Computed values

1. ordered Hf0.5Ti0.5GeSi (F222, orthorhombic), under biaxial strain of -1.6% in the (010) plane: DFT (PBE) DOS within ~0.2 eV of E_F 0.341 states/eV per atom, strain energy 10.36 meV/atom, mean in-plane stress σ_∥ (positive = tensile) -6.402 GPa
2. TiTaSi2 (P-6m2), +3.38% shear strain between [11-20] and [0001]: TPSS DOS within ~0.2 eV of E_F 0.427 states/eV per atom, ⟨v_F⟩ 6.506 10⁵ m/s
3. YZn5 (P6/mmm), on the lattice of YNi5: AM05 DOS within ~0.2 eV of E_F 0.290 states/eV per atom
4. Mo2Ru (Fm-3m, cubic): DFT (PBE) DOS within ~0.2 eV of E_F 1.146 states/eV per atom, ⟨v_F⟩ 4.136 10⁵ m/s
5. Na6ZnSn2 (C2/m, monoclinic), under biaxial strain of +3.6% in the (010) plane: DFT (PBEsol) DOS within ~0.2 eV of E_F 0.144 states/eV per atom, strain energy 7.671 meV/atom, mean in-plane stress σ_∥ (positive = tensile) 1.244 GPa
6. Pb2SbAuTe5 (P3m1): DFT (PBEsol) DOS within ~0.2 eV of E_F 0.635 states/eV per atom
7. Cr3Si-type Ta3Si, +3% [110] uniaxial strain: DFT (PBE) DOS within ~0.2 eV of E_F 1.068 states/eV per atom, strain energy 8.979 meV/atom, tension-positive uniaxial stress 5.803 GPa
8. AlB2-type ScB2 (P6/mmm, hexagonal): DFT-LDA DOS within ~0.2 eV of E_F 0.320 states/eV per atom, ⟨v_F⟩ 5.896 10⁵ m/s
9. HfZr4C2N3 (Cm, monoclinic), under biaxial strain of -2.4% in the (001) plane: DFT (r2SCAN) DOS within ~0.2 eV of E_F 0.231 states/eV per atom
10. CrFePt2Cd2 (R3m, rhombohedral): DFT (PBE) (remark: not the ground state) DOS within ~0.2 eV of E_F 0.789 states/eV per atom, spin polarization near the Fermi level -10.61 %, maximum local spin moment 3.416 μB
11. ZnGa2 (P4/mmm, tetragonal): DFT (r2SCAN) (remark: doubtful) DOS within ~0.2 eV of E_F 0.285 states/eV per atom, ⟨v_F⟩ 13.40 10⁵ m/s
12. MnP-type NiSi (Pnma, orthorhombic), under biaxial strain of +2.4% in the (100) plane: DFT (r2SCAN) DOS within ~0.2 eV of E_F 0.281 states/eV per atom, strain energy 12.82 meV/atom, mean in-plane stress σ_∥ (positive = tensile) 7.040 GPa
13. TaNb2C3 (P-3m1, trigonal): LAK DOS within ~0.2 eV of E_F 0.322 states/eV per atom
14. NaSnHBr2 (P4/mmm, tetragonal): DFT-LDA DOS within ~0.2 eV of E_F 0.173 states/eV per atom
15. Sc6VTe2 (P-62m, hexagonal): SCAN DOS within ~0.2 eV of E_F 0.657 states/eV per atom
16. ordered Ta0.5Nb1.5CN (I4/mmm, tetragonal): LDA (VWN) DOS within ~0.2 eV of E_F 0.420 states/eV per atom
17. EuGeN2 (P3m1): DFT (PBEsol) (remark: doubtful) DOS within ~0.2 eV of E_F 0.840 states/eV per atom, spin polarization near the Fermi level 87.88 %
18. ordered W0.375Mo0.625 (Cmm2, orthorhombic), +3.6% [100] uniaxial strain: WC DOS within ~0.2 eV of E_F 0.638 states/eV per atom
19. Zr2Al (I4/mcm, tetragonal), under biaxial strain of +0.5% in the (001) plane: DFT (r2SCAN) DOS within ~0.2 eV of E_F 1.021 states/eV per atom, strain energy 0.643 meV/atom, mean in-plane stress σ_∥ (positive = tensile) 0.659 GPa
20. Bi2RuGaO6 (P4/mmm, tetragonal), at p = 8 GPa: vdW-DF-C09 DOS within ~0.2 eV of E_F 0.422 states/eV per atom, spin polarization near the Fermi level -4.29 %, maximum local spin moment 0.469 μB
21. Hf2ZrBC2 (P3m1, trigonal), -1% [0001] uniaxial strain: DFT (PBEsol) DOS within ~0.2 eV of E_F 0.248 states/eV per atom
22. TiN: DFT (PBEsol) DOS within ~0.2 eV of E_F 0.406 states/eV per atom, ⟨v_F⟩ 7.272 10⁵ m/s, G_VRH 204.3 GPa, modulus of elasticity (Hill average) 499.9 GPa, elastic constant C11 649.1 GPa, elastic constant C12 126.9 GPa; vs experiment: shear modulus 173 GPa (Brillouin scattering), Young's modulus 450 GPa (298 K), C11 625 GPa (cubic), C12 165 GPa (cubic)
23. NiIrCl6 (C2, monoclinic), -4.5% axial strain along [100] at fixed cross-section: PBE+D3(BJ) DOS within ~0.2 eV of E_F 0.620 states/eV per atom, spin polarization near the Fermi level 83.39 %, maximum local spin moment 1.104 μB, strain energy 11.36 meV/atom, tension-positive uniaxial stress -3.594 GPa
24. Lu3Sc5Se (P-62m, hexagonal), constrained to the Lu3Sc5Te lattice: revPBE DOS within ~0.2 eV of E_F 1.249 states/eV per atom